amorphous InGaZnO4 of low density (5.53 g/cm³), Ga atom (bonded to 4 O; 2.88 Å from the defect) at an O vacancy (charge 0; the missing O was bonded to 2 In and 1 Ga; nearest metals In at 1.9 Å, In at 2.0 Å, Ga at 2.9 Å, Zn at 3.9 Å and Zn at 4.0 Å) by r2SCAN (remark: such values missed their lab check; a learned potential made the glass) => quadrupole coupling C_Q of ⁷¹Ga 32.7 MHz, field-gradient asymmetry η 0.08